DFT results

## beta-Si3N4 (0001) surface, 7.3 Å thick
SCAN results
remark: doubtful: it includes the strain energy of another functional's geometry
surface energy: 3.06 J/m²
experimental value: Si3N4 (phase not stated): mean surface energy = 1.8 J/m² (clean powder)